DFT results

compound; space group; case; method; electron work function [eV]
CoPt2Ni; R-3m; (10-10) surface, 7.7 Å film; DFT (PBEsol); 5.23